DFT results

Compound & Space group & System & Functional & Workfunction [eV] \\
\hline
MgZrRuIn & P4mm & (110) surface, 4.6 Å film & optB88-vdW & 3.82 \\